{"formula": "Ca2N", "sg": "R-3m", "case": "(11-20) surface, 5.4 Å film", "xc": "MACE-MPA-0 (machine-learned potential)", "surface energy per unit area [J m-2]": 0.83}
{"formula": "β-Ga2O3", "sg": "C2/m, No. 12", "case": "(100) surface plane, 6.1 Å thin film", "xc": "DFT (r2SCAN)", "remark": "doubtful: it includes the strain energy of another functional's geometry", "surface energy per unit area [J m-2]": 0.68}
{"formula": "TiMoN", "sg": "I41md", "case": "(110) surface, 5.9 Å film", "xc": "DFT (PBE)", "remark": "doubtful: it includes the strain energy of another functional's geometry", "surface energy per unit area [J m-2]": 2.67}
{"formula": "RuNi", "sg": "P4/mmm, No. 123", "case": "(110) surface plane, 16.5 Å thin film", "xc": "DFT (PBEsol)", "remark": "doubtful: it includes the strain energy of another functional's geometry", "surface energy per unit area [J m-2]": 2.93}
{"formula": "MgFeF4", "sg": "Cmmm", "case": "(010) surface, 10.3 Å film", "xc": "DFT (PBEsol)", "surface energy per unit area [J m-2]": 0.61}
{"formula": "TiV3Al2C2", "sg": "P3m1", "case": "(11-20) surface, 5.8 Å film", "xc": "DFT (r2SCAN)", "remark": "doubtful: it includes the strain energy of another functional's geometry", "surface energy per unit area [J m-2]": 2.86}
{"formula": "Li9Bi2Sb", "sg": "Immm, No. 71", "case": "(001) surface plane, 14.0 Å thin film", "xc": "DFT (PBEsol)", "surface energy per unit area [J m-2]": 0.58}
{"formula": "InGaZnO4", "sg": "R3m, No. 160", "case": "(11-20) surface plane, 5.0 Å thin film", "xc": "DFT (PBE)", "surface energy per unit area [J m-2]": 1.06}
{"formula": "TiTaAl4", "sg": "Amm2, No. 38", "case": "(010) surface plane, 5.8 Å thin film", "xc": "SevenNet-l3i5 (machine-learned potential)", "surface energy per unit area [J m-2]": 1.68}
{"formula": "TiHfCN", "sg": "P4/mmm", "case": "(110) surface, 9.0 Å film", "xc": "RPBE", "remark": "doubtful: it includes the strain energy of another functional's geometry", "surface energy per unit area [J m-2]": 1.11}
{"formula": "Co2GaAs", "sg": "P21", "case": "(001) surface, 14.2 Å film", "xc": "SevenNet-l3i5 (machine-learned potential)", "surface energy per unit area [J m-2]": 0.92}
{"formula": "PdP2", "sg": "C2/c, No. 15", "case": "(001) surface plane, 12.4 Å thin film", "xc": "WC", "remark": "doubtful: it includes the strain energy of another functional's geometry", "surface energy per unit area [J m-2]": 1.67}
{"formula": "heazlewoodite (Ni3S2)", "case": "(10-11) surface plane, 8.1 Å thin film", "xc": "DFT (r2SCAN)", "remark": "doubtful: it includes the strain energy of another functional's geometry", "surface energy per unit area [J m-2]": 0.82}
{"formula": "Au4Ag", "sg": "Immm, No. 71", "case": "(001) surface plane, 7.4 Å thin film", "xc": "DFT (PBEsol)", "remark": "doubtful: it includes the strain energy of another functional's geometry", "surface energy per unit area [J m-2]": 1.20}
{"formula": "fcc Ni", "case": "(001) surface plane, 6.9 Å thin film", "xc": "DFT (LDA)", "remark": "doubtful: it includes the strain energy of another functional's geometry", "surface energy per unit area [J m-2]": 2.93, "measured": "Ni (Fm-3m): mean surface energy = 1.86 J/m² (in ultra high vacuum or helium)"}
{"formula": "WGeSi", "sg": "Cmcm, No. 63", "case": "(001) surface plane, 11.5 Å thin film", "xc": "DFT (LDA)", "surface energy per unit area [J m-2]": 2.30}
{"formula": "MnP-type PtGe", "sg": "Pnma, No. 62", "case": "(001) surface plane, 6.0 Å thin film", "xc": "AM05", "remark": "doubtful: it includes the strain energy of another functional's geometry", "surface energy per unit area [J m-2]": 1.41}
{"formula": "TaNbN2", "sg": "P-6m2", "case": "(11-20) surface, 4.4 Å film", "xc": "DFT (PBEsol)", "surface energy per unit area [J m-2]": 3.38}
{"formula": "WC-type MoN", "sg": "P-6m2", "case": "(11-20) surface, 12.8 Å film", "xc": "WC", "remark": "doubtful: it includes the strain energy of another functional's geometry", "surface energy per unit area [J m-2]": 2.21}
{"formula": "GaInO3", "sg": "R-3, No. 148", "case": "(0001) surface plane, 14.1 Å thin film", "xc": "PBE+D4", "remark": "doubtful: it includes the strain energy of another functional's geometry", "surface energy per unit area [J m-2]": 1.44}
{"formula": "C38-type MnAlGe", "case": "(100) surface plane, 9.7 Å thin film", "xc": "rev-vdW-DF2", "remark": "doubtful: it includes the strain energy of another functional's geometry", "surface energy per unit area [J m-2]": 1.61}
{"formula": "α-Nb2C", "sg": "Pnma, No. 62", "case": "(100) surface plane, 10.9 Å thin film", "xc": "PET-MAD-S 1.6 (machine-learned potential)", "surface energy per unit area [J m-2]": 3.21}
{"formula": "Ca3GaAl2Sb", "sg": "Imm2, No. 44", "case": "(100) surface plane, 4.3 Å thin film", "xc": "r2SCAN+D3(BJ)-ATM", "remark": "doubtful: it includes the strain energy of another functional's geometry", "surface energy per unit area [J m-2]": 0.87}
{"formula": "CuPt-ordered Ga2PAs", "case": "(11-20) surface plane, 5.9 Å thin film", "xc": "PET-OMAD-S (machine-learned potential)", "surface energy per unit area [J m-2]": 0.76}
{"formula": "HfP", "sg": "Fm-3m, No. 225", "case": "(001) surface plane, 7.9 Å thin film", "xc": "DFT (PBEsol)", "remark": "doubtful: it includes the strain energy of another functional's geometry", "surface energy per unit area [J m-2]": 0.94}
{"formula": "MnP-type PdSi", "case": "(010) surface plane, 5.2 Å thin film", "xc": "DFT (PBE)", "surface energy per unit area [J m-2]": 1.25}
{"formula": "β-Ge3N4", "sg": "P63/m", "case": "(0001) surface, 6.2 Å film", "xc": "DFT (PBE)", "remark": "doubtful: it includes the strain energy of another functional's geometry", "surface energy per unit area [J m-2]": 1.87}
{"formula": "Bi3Se2S", "sg": "P-3m1, No. 164", "case": "(11-20) surface plane, 4.5 Å thin film", "xc": "DFT (PBE)", "remark": "doubtful: it includes the strain energy of another functional's geometry", "surface energy per unit area [J m-2]": 0.26}
{"formula": "B27 TiSi", "case": "(100) surface plane, 6.5 Å thin film", "xc": "BLYP", "surface energy per unit area [J m-2]": 1.80}
{"formula": "Al2AsSb", "sg": "P-4m2, No. 115", "case": "(100) surface plane, 6.4 Å thin film", "xc": "revTPSS", "remark": "doubtful: it includes the strain energy of another functional's geometry", "surface energy per unit area [J m-2]": 0.68}
{"formula": "Ag3Al4", "sg": "R3m", "case": "(11-20) surface, 4.4 Å film", "xc": "MACE-MPA-0 (machine-learned potential)", "surface energy per unit area [J m-2]": 0.84}
{"formula": "TiWGa6", "sg": "C2/m", "case": "(010) surface, 7.6 Å film", "xc": "DFT (PBE)", "surface energy per unit area [J m-2]": 1.29}